Simulation summary

| crystal | system | method | remark | energy barrier for polarization switching [meV per 8-atom cell] |
|---|---|---|---|---|
| two-dimensional TiOCl2 monolayer with the NbOI2-type lattice | uniform polarization reversal at fixed lattice | r2SCAN+rVV10 | not checked against measurements | 109.50 |